{"compound": "HfSnS4", "space_group": "Pc", "method": "GGA-PBEsol", "formation enthalpy [eV per atom]": -0.9}